Zr6CuBi2 (P-62m), Pb substituting for Bi, 25% Pb
functional: HSE12s+SOC
mean density of states in a window of roughly ±0.4 eV centred on EF: 0.670 states/eV per atom

Co₂AgAl₂ (R3m)
functional: DFT-PBEsol
mean density of states in a window of roughly ±0.4 eV centred on EF: 0.855 states/eV per atom
spin polarization near the Fermi level: -37.80 %
maximum local spin moment: 1.097 μ_B

A15 V₃Pt (Pm3̄n)
functional: r2SCAN+rVV10
mean density of states in a window of roughly ±0.4 eV centred on EF: 1.142 states/eV per atom

CrMnRh6 (P4/mmm), Cu substituting for Mn, 1 in 4
functional: DFT-r2SCAN
mean density of states in a window of roughly ±0.4 eV centred on EF: 1.091 states/eV per atom
spin polarization near the Fermi level: 27.71 %
cell spin magnetic moment: 15.43 μ_B
maximum local spin moment: 3.851 μ_B

cubic Laves phase NbCo₂
functional: DFT (LDA)
mean density of states in a window of roughly ±0.4 eV centred on EF: 1.549 states/eV per atom

MgLa2Ir4Si3 (C222), Ni substituting for Ir (site 2 of 3), 1 in 12
functional: DFT-HSE06
mean density of states in a window of roughly ±0.4 eV centred on EF: 0.459 states/eV per atom

trimanganese silicide (Mn₃Si) (Fm3̄m), iridium-on-manganese substitution (Ir_Mn) (next to 8 Mn), with 16.7% iridium
functional: DFT-r2SCAN
mean density of states in a window of roughly ±0.4 eV centred on EF: 0.677 states/eV per atom
spin polarization near the Fermi level: 2.38 %
cell spin magnetic moment: 11.57 μ_B
maximum local spin moment: 3.037 μ_B

Ag₅Al (P4/mmm), neutral aluminum vacancy defect (v_Al), 24-atom simulation cell
functional: DFT-HSE06
remark: doubtful
mean density of states in a window of roughly ±0.4 eV centred on EF: 0.269 states/eV per atom